First-principles data

Q: What does r²SCAN+rVV10 and r²SCAN give for Bi4Sb2S9 (space group C2/c)?
A: The hole polaron effective mass is 1.4 mₑ.

Q: What does r²SCAN+rVV10 and r²SCAN give for TeO3 (tellurium trioxide) (space group C2/m, monoclinic)?
A: The hole polaron effective mass is 10 mₑ.

Q: What does r²SCAN+rVV10 and r²SCAN give for Au2Se3O10 (space group Cmc21, orthorhombic)?
A: The hole polaron effective mass is 6.8 mₑ.

Task: estimate the r2SCAN result for MgV2O6 (magnesium metavanadate) (space group C2/c, monoclinic).
Answer: hole polaron effective mass 9.0 mₑ

Q: What does r2SCAN give for PdAgF3 (space group P21/m, monoclinic)?
A: The hole polaron effective mass is 6.2 mₑ.

Task: estimate the r2SCAN result for AlPt2Zr2Sb (space group I-42d, tetragonal).
Answer: hole polaron effective mass 2.4 mₑ

Q: What does r2SCAN give for SnZn2GeP4 (space group I-4, tetragonal)?
A: The hole polaron effective mass is 0.42 mₑ.

Task: estimate the r2SCAN result for H-LaBO3 (space group P21/m).
Answer: hole polaron effective mass 5.7 mₑ

Task: estimate the r2SCAN result for Mg2SrO3 (space group Immm, orthorhombic).
Answer: hole polaron effective mass 3.2 mₑ

Task: estimate the r2SCAN result for Be2PN3 (space group Cmc21, orthorhombic).
Answer: hole polaron effective mass 1.4 mₑ

Q: What does r2SCAN give for BeZnGe2As4 (space group I-4)?
A: The hole polaron effective mass is 0.31 mₑ.

Q: What does r2SCAN give for WCaBa2N4 (space group Fddd, orthorhombic)?
A: The hole polaron effective mass is 3.0 mₑ.

Task: estimate the r2SCAN result for Tm2CaS4 (space group Pnma, orthorhombic).
Answer: hole polaron effective mass 1.3 mₑ

Task: estimate the r²SCAN+rVV10 and r²SCAN result for MgCa2As2 (space group Cmc21, orthorhombic).
Answer: hole polaron effective mass 0.96 mₑ

Task: estimate the r2SCAN result for CdZnS2 (space group Pna21).
Answer: hole polaron effective mass 1.5 mₑ

Q: What does r2SCAN give for PtNa2H6 (space group Fm-3m, cubic)?
A: The hole polaron effective mass is 3.9 mₑ.

Q: What does r²SCAN+rVV10 and r²SCAN give for BiYS3 (space group P21/m, monoclinic)?
A: The hole polaron effective mass is 1.1 mₑ.

Q: What does r²SCAN+rVV10 and r²SCAN give for Ba3GeO (space group Pnma, orthorhombic)?
A: The hole polaron effective mass is 0.69 mₑ.

Q: What does r2SCAN give for BiCaO3 (space group R3, rhombohedral)?
A: The hole polaron effective mass is 9.2 mₑ.

Q: What does r2SCAN give for Cd2SiO4 (space group Fddd)?
A: The hole polaron effective mass is 8.4 mₑ.

Task: estimate the r²SCAN+rVV10 and r²SCAN result for ThBa2S6 (space group P42/nmc, tetragonal).
Answer: hole polaron effective mass 2.5 mₑ

Q: What does r2SCAN give for AgGaSeS (space group Cc)?
A: The hole polaron effective mass is 0.58 mₑ.

Task: estimate the r²SCAN+rVV10 and r²SCAN result for BeMgTe2 (space group I-42d, tetragonal).
Answer: hole polaron effective mass 0.71 mₑ

Q: What does r²SCAN+rVV10 and r²SCAN give for demicheleite-(Cl) (bismuth sulfochloride) (space group Pnma, orthorhombic)?
A: The hole polaron effective mass is 1.4 mₑ.

Task: estimate the r2SCAN result for ReSm2O5 (space group P4/n, tetragonal).
Answer: hole polaron effective mass 6.4 mₑ

Q: What does r2SCAN give for In2Cu2TeS3 (space group C2, monoclinic)?
A: The hole polaron effective mass is 0.78 mₑ.

Task: estimate the r²SCAN+rVV10 and r²SCAN result for Zn2CdSe3 (space group Cc, monoclinic).
Answer: hole polaron effective mass 0.83 mₑ

Task: estimate the r2SCAN result for SnMg2SiP4 (space group I-4, tetragonal).
Answer: hole polaron effective mass 0.83 mₑ

Task: estimate the r2SCAN result for SnZn2GeN4 (space group Pmn21, orthorhombic).
Answer: hole polaron effective mass 1.3 mₑ

Task: estimate the r²SCAN+rVV10 and r²SCAN result for ZnAg2GeTe4 (space group I-4, tetragonal).
Answer: hole polaron effective mass 0.20 mₑ

Q: What does r2SCAN give for PdBaTeO6 (space group P312, trigonal)?
A: The hole polaron effective mass is 12 mₑ.